DFT results

Compound; Symmetry; System; Theory; Remark; Result; experiment
NiAs-type MgSe; -; (10-10) slab, 10.0 Å slab; HISS+SOC; doubtful: it includes the strain energy of another functional's geometry; surface energy 0.67 J/m²; -
In8Mg4Ba; No. 12; neutral In vacancy defect (VIn) (site 1 of 4), 26-atom simulation cell; optB88-vdW; -; density of states within about 0.4 eV of the Fermi level 0.426 states/eV per atom; -
Ca4Zr3TaN8; R-3m; Hf substituting for Zr, 1 in 6; DFT (PBEsol); -; substitution energy -0.14 eV; -
Nb4SiC2; No. 63; neutral Nb vacancy defect (VNb) (16-fold site), 42-atom simulation cell; DFT (PBEsol); -; density of states within about 0.4 eV of the Fermi level 0.396 states/eV per atom; -
ZnHg2S3; No. 36; (100) slab, 18.1 Å slab; PET-OMat-S (machine-learned potential); -; surface energy 0.16 J/m²; -
Ti7TaN4; No. 12; distant pair; DFT (PBEsol); -; density of states within about 0.4 eV of the Fermi level 0.486 states/eV per atom; -
Ba2SbSnP; No. 11; -; PET-OMat-S (machine-learned potential); doubtful: it relaxed to a cell whose proportions differ from the given one's by over 8%; lowest optical phonon at the zone centre (negative if imaginary) 39.63 cm⁻¹; -
Y2Rh2Au; P4/mbm; (100) surface, 3.6 Å film; PET-OMat-S (machine-learned potential); -; surface energy 1.22 J/m²; -
AlCr4W; No. 216; Sb atom occupying a Cr lattice site (SbCr), sublattice concentration 1/16; rMS-RPBEl; doubtful: it includes the strain energy of another functional's geometry; substitution energy 1.69 eV; -
Al3Ni2Rh; No. 123; (101) slab, 13.8 Å slab; DFT-LDA; -; computed band gap 0.00 eV; -
YNpSb2; P4/mmm; -; DFT (PBEsol); -; bulk modulus 67 GPa; -
Ga3FeMg2; No. 194; (10-10) slab, 4.5 Å slab; PBEsol+SOC; -; work function 3.88 eV; -
rock-salt NbC; Fm-3m; Bi substituting for Nb, 1 in 16; rev-vdW-DF2; doubtful: it includes the strain energy of another functional's geometry; substitution energy 7.53 eV; -
Zr3W3Al2C4; P-3m1; neutral Al vacancy, 48-atom cell; DFT (PBEsol); -; density of states within about 0.4 eV of the Fermi level 0.408 states/eV per atom; -
Mo4TaS10; No. 8; two-dimensional structure, 1 layer thick; r2SCAN+D3(BJ); -; formation energy -1.02 eV per atom; -
BaGe2; No. 62; K atom occupying a Ba lattice site (KBa) (9-fold site), sublattice concentration 1/16; DFT (PBEsol); -; "computed widest gap near the Fermi level 0.360 eV; computed gap between filled and empty levels 0.000 eV"; undoped BaGe2 (orthorhombic, Pnma): band gap 1.0 eV
In2PtY6; No. 189; Ge atom occupying an In lattice site (GeIn), sublattice concentration 1/6; AM05; -; density of states within about 0.4 eV of the Fermi level 1.334 states/eV per atom; -
tetragonal MnN; -; Cu atom occupying a Mn lattice site (CuMn), sublattice concentration 1/16; BEEF-vdW; doubtful: it includes the strain energy of another functional's geometry; substitution energy 2.06 eV; -
Sn2HfBa3O9; No. 164; In atom occupying a Sn lattice site (InSn), sublattice concentration 1/6; B1WC; doubtful; "net spin moment of the cell 0.249 μB; largest spin moment on one atom 0.016 μB"; -
Cu4PdSr2Sb3; No. 115; neutral Ar in an interstitial position (Ar_{i}), 30-atom simulation cell; DFT (PBEsol); -; density of states within about 0.4 eV of the Fermi level 0.288 states/eV per atom; -
Sn2Ni3; No. 166; (10-11) slab, 4.4 Å slab; HISS; -; computed band gap 0.00 eV; -
Hf4TiS10; P-3m1; Nb substituting for Ti, 1 in 4; r2SCAN+D3(BJ); doubtful; "net spin moment of the cell 1 μB; largest spin moment on one atom 0.419 μB"; -
Sn4MnTe5; No. 79; -; PBEsol+DMFT; -; computed band gap 0.68 eV; -
Ni5Ta; No. 12; (100) slab, 11.4 Å slab; HSE06 hybrid DFT; doubtful: it includes the strain energy of another functional's geometry; surface energy 2.36 J/m²; -